DFT results

MnSnSe3 in R3, under uniaxial strain of -2% in the [0001] direction by HSE06 => net magnetic moment μ 0.76 μB/atom
NiFe in Pm-3m, at 2.5 GPa by LDA => net magnetic moment μ 1.65 μB/atom; vs measured: Fe0.5Ni0.5 (alloy, Fm-3m) at ambient pressure: saturation moment per atom = 1.56 μB (single crystal, 300 K, disordered, volume magnetization)
Ru2CoSn in Pm-3m by optB88-vdW => net magnetic moment μ 0.62 μB/atom
BVGe2 in R3m by WC (remark: not the ground state) => net magnetic moment μ 0.82 μB/atom
Mo2Fe in Fmmm, under uniaxial strain of +1% in the [001] direction by PBE => net magnetic moment μ 0.70 μB/atom
CrNi3Tl2Se4 in P-4m2, ε = +1% along [001], all other strain components zero by PBE => net magnetic moment μ 0.22 μB/atom
Sr2CdCr2O7 in C2/c by r2SCAN => net magnetic moment μ 0.33 μB/atom
TiSe2 in Fm-3m, at 2 GPa by PBEsol => net magnetic moment μ 0.13 μB/atom
MnNi3 in P4/mmm, under uniaxial strain of +0.8% in the [001] direction by PBE => net magnetic moment μ 0.00 μB/atom; vs measured: unstrained MnNi3 (Cu3Au type, Pm-3m): saturation moment per atom = 1.1 μB (0 K, ordered state)
CoPt3Cu3 in Imm2 by PBEsol => net magnetic moment μ 0.30 μB/atom
Cu3NiO3 in R-3c by r2SCAN => net magnetic moment μ 0.43 μB/atom
KCoF3 in P4/mmm, under uniaxial strain of -2% in the [100] direction by AM05 => net magnetic moment μ 0.00 μB/atom